1. NiZnSb (F-43m), Au substituting for Ni, 1 in 8: TPSS D(E) averaged from about 0.4 eV below to about 0.4 eV above EF 0.333 states/eV per atom
2. ordered Sn0.1Ge0.9 (Cm, no. 8), P substituting for Ge (site 8 of 9), 1 in every 27 substituted: GGA-PBE D(E) averaged from about 0.4 eV below to about 0.4 eV above EF 0.147 states/eV per atom
3. Mg4BaSi3 (P4/mmm, no. 123), Ge substituting for Si (9-fold site), dopant: Ge, 8.33%: GGA-PBE D(E) averaged from about 0.4 eV below to about 0.4 eV above EF 0.169 states/eV per atom
4. ordered Sn0.5Ge0.5 (P3m1, no. 156), Bi substituting for Sn (site 3 of 4), dopant: Bi, 25%: GGA-PBEsol D(E) averaged from about 0.4 eV below to about 0.4 eV above EF 0.353 states/eV per atom
5. Re2Ru3Pd3 (P-1), Au substituting for Ru (next to 5 Pd, 3 Re and 4 Ru), 1 in 12: r2SCAN meta-GGA D(E) averaged from about 0.4 eV below to about 0.4 eV above EF 1.019 states/eV per atom
6. V3Ta3B4 (P2/m, no. 10): r2SCAN+SOC D(E) averaged from about 0.4 eV below to about 0.4 eV above EF 0.339 states/eV per atom
7. TlLi3Se3 (Pm-3m, no. 221): revPBE (remark: doubtful) D(E) averaged from about 0.4 eV below to about 0.4 eV above EF 0.275 states/eV per atom
8. C40 tantalum disilicide (P6_222, no. 180): GGA-PBE D(E) averaged from about 0.4 eV below to about 0.4 eV above EF 0.302 states/eV per atom
9. ordered Hf0.5Ti0.5W2 (F-43m, no. 216), Nb substituting for W, dopant: Nb, 25%: LAK D(E) averaged from about 0.4 eV below to about 0.4 eV above EF 0.589 states/eV per atom
10. 1T-niobium disulphide (P-3m1, no. 164), neutral missing Nb atom, 27-atom supercell at +1% (0001) epitaxial strain: PBE+D3(BJ) D(E) averaged from about 0.4 eV below to about 0.4 eV above EF 0.387 states/eV per atom
11. NiPdSi2 (P2_1/m, no. 11), neutral Ni self-interstitial, 32-atom supercell: r2SCAN meta-GGA D(E) averaged from about 0.4 eV below to about 0.4 eV above EF 0.303 states/eV per atom
12. ReTi2B2 (P4/mbm, no. 127), F substituting for B, dopant: F, 25%: rSCAN D(E) averaged from about 0.4 eV below to about 0.4 eV above EF 0.270 states/eV per atom
13. Ni2PdPt3Fe2 (Cmmm, no. 65), neutral antisite Fe on the Ni sublattice, 32-atom supercell: GGA-PBE D(E) averaged from about 0.4 eV below to about 0.4 eV above EF 0.909 states/eV per atom, spin polarisation in the vicinity of the Fermi level -49.43 %, total magnetic moment per cell 39.95 Bohr magnetons, largest single-site spin moment (m_max) 3.211 Bohr magnetons
14. Al2CuMg (Cmcm, no. 63), neutral missing Mg atom, 32-atom supercell: r2SCAN meta-GGA D(E) averaged from about 0.4 eV below to about 0.4 eV above EF 0.273 states/eV per atom
15. NiCoSi4 (R-3m, no. 166), Cu substituting for Ni, 1 in every 4 substituted: optB88-vdW D(E) averaged from about 0.4 eV below to about 0.4 eV above EF 0.196 states/eV per atom
16. hexagonal ReB2 (P63/mmc): AM05 D(E) averaged from about 0.4 eV below to about 0.4 eV above EF 0.211 states/eV per atom
17. Ga6N5P (P3m1, no. 156): vdW-DF-C09 D(E) averaged from about 0.4 eV below to about 0.4 eV above EF 0.046 states/eV per atom
18. In4Pd (Ccce, no. 68): WC D(E) averaged from about 0.4 eV below to about 0.4 eV above EF 0.489 states/eV per atom
19. ordered InP0.5Sb0.5 (P3m1, no. 156), neutral antisite P on the In sublattice (next to 1 P and 3 Sb), 36-atom supercell: r2SCAN meta-GGA D(E) averaged from about 0.4 eV below to about 0.4 eV above EF 0.091 states/eV per atom
20. ReMo3S8 (Pmm2, no. 25), As substituting for S (site 3 of 4), dopant: As, 12.5%: DFT-LDA D(E) averaged from about 0.4 eV below to about 0.4 eV above EF 0.023 states/eV per atom
21. face-centered cubic palladium: r2SCAN meta-GGA (remark: doubtful) D(E) averaged from about 0.4 eV below to about 0.4 eV above EF 1.585 states/eV per atom
22. ordered Sr0.5Ca0.5ZrAl4 (Cm, no. 8), neutral Al self-interstitial, 36-atom supercell: GGA-PBEsol D(E) averaged from about 0.4 eV below to about 0.4 eV above EF 0.426 states/eV per atom
23. beta′-ZnAg (Pm-3m), neutral B interstitial, 32-atom cell: r2SCAN meta-GGA D(E) averaged from about 0.4 eV below to about 0.4 eV above EF 0.248 states/eV per atom
24. zirconium mononitride (ZrN) (P6_3/mmc, no. 194), Ti substituting for Zr, 1 in every 18 substituted: GGA-PBEsol D(E) averaged from about 0.4 eV below to about 0.4 eV above EF 0.274 states/eV per atom
25. Ta2PdS3Te2Se, two-dimensional crystal: GGA-PBEsol D(E) averaged from about 0.4 eV below to about 0.4 eV above EF 0.255 states/eV per atom
26. ordered InP0.25As0.25Sb0.5 (R3m, no. 160), at a (0001) biaxial strain of -0.5%: vdW-DF-cx D(E) averaged from about 0.4 eV below to about 0.4 eV above EF 0.063 states/eV per atom
27. TaTiSi4 (Amm2, no. 38), neutral H interstitial, 30-atom supercell: r2SCAN+SOC D(E) averaged from about 0.4 eV below to about 0.4 eV above EF 0.392 states/eV per atom
28. ordered Ta0.5Nb0.5WS2Se2 (P-6m2, no. 187): r2SCAN+SOC D(E) averaged from about 0.4 eV below to about 0.4 eV above EF 0.370 states/eV per atom
29. TaMoS2Se2 (P3m1), Sc substituting for Ta, 1 in 4: DFT-LDA D(E) averaged from about 0.4 eV below to about 0.4 eV above EF 0.282 states/eV per atom
30. Zr3CN2 (I4/mmm, no. 139), Cl substituting for N, 1 in every 10 substituted: GGA-PBE D(E) averaged from about 0.4 eV below to about 0.4 eV above EF 0.274 states/eV per atom
31. ordered WGe0.5Si1.5 (Aem2, no. 39), Al substituting for Si (next to 5 Si and 5 W), dopant: Al, 5.56%: r2SCAN+rVV10 D(E) averaged from about 0.4 eV below to about 0.4 eV above EF 0.144 states/eV per atom
32. CuAl2-type Ta2Ni (I4/mcm): GGA-PBEsol D(E) averaged from about 0.4 eV below to about 0.4 eV above EF 0.911 states/eV per atom